Simulation summary

1. orthorhombic LiZrNbAg (#25), biaxial ε_∥ = +2%, (100) plane: PBEsol+D3(BJ)-ATM (remark: doubtful) E_strained − E_unstrained 8.144 meV atom⁻¹
2. monoclinic Ga6AlAs6Sb (#8), +1.6% (001) biaxial strain, out-of-plane dimension fixed: PET-OMat-S (machine-learned potential) E_strained − E_unstrained 5.252 meV atom⁻¹, mean biaxial stress (tension positive) 2.052 GPa
3. 4H-Ge (P63/mmc), +5.4% shear strain between [1-100] and [11-20]: DFT-PBE E_strained − E_unstrained 9.836 meV atom⁻¹, shear stress τ 2.411 GPa
4. monoclinic In2AlGaAs4 (#6), +2.25% (010) biaxial strain, out-of-plane dimension fixed: PET-OMat-S (machine-learned potential) E_strained − E_unstrained 10.46 meV atom⁻¹, mean biaxial stress (tension positive) 2.678 GPa
5. orthorhombic K2S3 (#36), biaxial ε_∥ = -3%, (001) plane: DFT-PBEsol E_strained − E_unstrained 6.161 meV atom⁻¹, mean biaxial stress (tension positive) -1.258 GPa
6. Fe3RhN (Pm-3m), +0.8% biaxial strain in the (111) plane: DFT-PBE (remark: doubtful) E_strained − E_unstrained 1.172 meV atom⁻¹, mean biaxial stress (tension positive) 1.935 GPa
7. W3MoSe8 (Imm2), +1.6% biaxial strain in the (010) plane, other dimensions held: GFN1-xTB (tight binding) E_strained − E_unstrained 5.712 meV atom⁻¹, mean biaxial stress (tension positive) 2.904 GPa
8. WMoSe3Te, sheet, +1.5% uniaxial strain in its plane, at right angles to a shortest lattice vector: PET-OMAD-S+D3(BJ) (machine-learned potential) E_strained − E_unstrained 2.274 meV atom⁻¹, uniaxial stress (tension positive) 1.555 N/m
9. Zn2PBr, nanosheet, uniaxially strained by +0.75% along a shortest lattice vector: PET-OMAD-S (machine-learned potential) E_strained − E_unstrained 0.218 meV atom⁻¹, uniaxial stress (tension positive) 0.316 N/m
10. Ti3Al (P63/mmc), -0.75% biaxial strain in the (0001) plane: DFT-r2SCAN E_strained − E_unstrained 1.823 meV atom⁻¹, mean biaxial stress (tension positive) -1.804 GPa
11. Sr2HfTiO6 (P4mm), +1.5% biaxial strain in the (001) plane: MACE-MPA-0+D3(BJ) (machine-learned potential) E_strained − E_unstrained 6.221 meV atom⁻¹, mean biaxial stress (tension positive) 4.959 GPa
12. Bi2SiO5 (Cmc21), +1.2% shear strain between [001] and [100]: DFT-PBE E_strained − E_unstrained 0.273 meV atom⁻¹, shear stress τ 0.497 GPa